Calculated properties

According to GGA-PBEsol, a neutral Ti vacancy in TiGeO4 (Cmmm) (24-atom cell) has a mean outward relaxation of the nearest neighbours around the defect of 0.114 Å and a largest displacement magnitude among host-lattice atoms of 0.182 Å.

At the GGA-PBEsol level, a neutral Li vacancy in NaLiTaNbO6 (R3) (40-atom cell) shows a mean outward relaxation of the nearest neighbours around the defect of 0.092 Å and a largest displacement magnitude among host-lattice atoms of 0.140 Å.

At the GGA-PBEsol level, a neutral C vacancy (site 7 of 7) in Sn2Si6C7Ge (P3m1) (48-atom cell) shows a mean outward relaxation of the nearest neighbours around the defect of -0.065 Å and a largest displacement magnitude among host-lattice atoms of 0.392 Å.

At the rev-vdW-DF2 level, a neutral Se-site vacancy (VSe) (next to 3 W) in trigonal SnWS₂Se₂ (P3m1, No. 156) (24 atoms per supercell) shows a mean outward relaxation of the nearest neighbours around the defect of -0.021 Å and a largest displacement magnitude among host-lattice atoms of 0.316 Å.

According to GGA-PBE, a neutral Ta-site vacancy (VTa) in M-yttrium tantalate (C2/c, No. 15) (24 atoms per supercell) has a mean outward relaxation of the nearest neighbours around the defect of 0.199 Å and a largest displacement magnitude among host-lattice atoms of 0.379 Å.

At the GGA-PBE level, a neutral Au-on-Sn antisite defect (AuSn) in zeta′-SnAu₅ (24 atoms per supercell) shows a mean outward relaxation of the nearest neighbours around the defect of -0.027 Å and a largest displacement magnitude among host-lattice atoms of 0.044 Å.

According to GGA-PBE, a neutral In-site vacancy (VIn) in rhombohedral GaInO₃ (R3̄, No. 148) (40 atoms per supercell) has a mean outward relaxation of the nearest neighbours around the defect of 0.143 Å and a largest displacement magnitude among host-lattice atoms of 0.191 Å.

At the GGA-PBEsol level, a neutral Pt-site vacancy (VPt) in cubic AlInPt (F4̄3m, No. 216) (24 atoms per supercell) shows a mean outward relaxation of the nearest neighbours around the defect of -0.056 Å and a largest displacement magnitude among host-lattice atoms of 0.311 Å.

At the GGA-PBEsol level, a neutral Ga-site vacancy (VGa) (site 1 of 2) in monoclinic ordered In₀.₂₅Ga₀.₂₅Al₀.₅N (Cm, No. 8) (32 atoms per supercell) shows a mean outward relaxation of the nearest neighbours around the defect of 0.184 Å and a largest displacement magnitude among host-lattice atoms of 0.319 Å.

At the GGA-PBE level, a neutral Nb-on-Al antisite (site 1 of 5) in NbWAl10 (P312) (36-atom cell) shows a mean outward relaxation of the nearest neighbours around the defect of 0.025 Å and a largest displacement magnitude among host-lattice atoms of 0.047 Å.

At the GGA-PBEsol level, a neutral As-site vacancy (VAs) in trigonal SnZnPAs (P3m1, No. 156) (36 atoms per supercell) shows a mean outward relaxation of the nearest neighbours around the defect of -0.176 Å and a largest displacement magnitude among host-lattice atoms of 0.337 Å.

At the GGA-PBEsol level, a neutral O-site vacancy (VO) (site 2 of 3) in orthorhombic Sn₃PbO₈ (Cmmm, No. 65) (24 atoms per supercell) shows a mean outward relaxation of the nearest neighbours around the defect of -0.122 Å and a largest displacement magnitude among host-lattice atoms of 0.712 Å.